According to TASK, V_O with added S near the a-Al2O3/a-InGa3Zn2O8 interface (z = 0.7 Å into amorphous Al2O3, with z = 0 at interface 1) (remark: one site in one model; shallow levels aren't counted; includes a wider rearrangement of the stack; its depth differs with its charge) has a stable charge with the Fermi level at the VBM of amorphous InGa3Zn2O8 of 4 e and a stable charge with the Fermi level at the CBM of amorphous InGa3Zn2O8 of 0.00 e.
At the optB88-vdW//rev-vdW-DF2 level, the elementary step *TaF → *Ta + *F on the Si-terminated (10-12) surface of TaSi2 (remark: this method puts whole depositions too far uphill) shows a reaction energy (each species adsorbed separately) of 1.31 eV.
At the rev-vdW-DF2//r²SCAN+rVV10 level, the reaction SiH3CH3(g) → SiH2CH3* + H* (dissociative adsorption; SiH2CH3 goes to the Ge atom and H to the Si atom) at two neighbouring rebonded atoms at a step's foot (bare Si and bare Ge) on otherwise H-covered Si(001)-2×1 with rebonded SB steps (4.73 nm² cell) (remark: r2SCAN+rVV10 missed its lab check on barriers) shows an activation barrier (from the adsorbed state) of 0.24 eV, a transition-state energy (relative to the separated reactants) of -0.48 eV and a reverse barrier of 1.79 eV.
At the r²SCAN on r²SCAN+rVV10 geometries level, a freestanding HfO2 thin film with (111) orientation and 5 cation layers derived from the R3 bulk structure (indexed on a 5.1 × 5.1 × 5.1 Å cell, with 1 × (OH⁻ added on the positive face and H⁺ added on the negative face) per 44 Å² cell, faces named by its polarization as cut) (remark: not checked against measurements; the film left that phase as it relaxed, and what it became depends on the search; rough, as the bare film leaves this phase) shows an energy change from the bare film (per pair of charges put on the faces, taking up H2O, negative if favorable) of -2.320 eV.
According to CCSD(T)//ωB97X-D3(BJ), the gas-phase dissociative electron attachment e⁻ + Se(NH2)(OiPr) → Se(OiPr)⁻ + NH2 (remark: not checked against measurements) has a thermochemical threshold energy at 0 K of 0.71 eV.
According to transition-state theory on rev-vdW-DF2//r²SCAN+rVV10, the reaction O-H* + MoCl5 → O-MoCl4* + HCl at a full inhibitor layer of acetylacetone (enol) (bound by Hacac + OH* → C5H7O2* + H2O; 2.0 per nm²), less one molecule per cell, on a-TiO2 with an OH site density of 4.1 sites/nm² (surface cell area 1.46 nm², p = 10 Pa) (remark: not checked against measurements; one patch of a glass that a learned potential made; with estimated vibrations) has a log10 of the net rate per site in s⁻¹, ignoring competing reactions (250 °C) of 4.1, a log10 of the net rate per site in s⁻¹, ignoring competing reactions (400 °C) of 4.1 and a log10 of the net rate per site in s⁻¹, ignoring competing reactions (550 °C) of 4.0.
At the r²SCAN+rVV10 level, wurtzite AlN with 25% Mg and 12.5% Ta on the cation sublattice ((0001) thin film under +3% biaxial strain, one quasirandom Al30Mg12Ta6N48 supercell) (remark: this method missed its lab check; functionals disagree widely) shows an electromechanical coupling kt² of 42.1 %.
At the B2GP-PLYP-D3(BJ)//ωB97X-D3(BJ) level, gaseous NbF5(AsH3) (name: (arsine)pentafluoroniobium) (remark: not checked against measurements) shows a vertical ionization energy of 11.53 eV, an adiabatic ionization energy (the cation is in loosely held pieces) of 9.61 eV, a vertical electron affinity of 0.78 eV, an adiabatic electron affinity of 1.64 eV and an anion vertical detachment energy of 2.25 eV.